Calculated properties

formula  symmetry  theory  r2SCAN gap without the coupling [eV]  experiment
gallium oxide  Ia-3, no. 206  r2SCAN  3.26  Ga2O3 (monoclinic, C2/m): band gap = 4.9 eV
C6H10NNaO9S  P-1, no. 2  r2SCAN  2.54  -
C6H15NO4  C2, no. 5  r2SCAN  4.88  -
AtSbTe  P3m1, no. 156  r2SCAN  0.86  -
Rb2NaSbCl6  Fm-3m  r2SCAN  3.39  -
Na6O6Se  R-3, no. 148  r2SCAN  1.92  -
AtBiRaSr  R3m, no. 160  r2SCAN  1.13  -
K2NaIrH6  Fm-3m  r2SCAN  2.92  -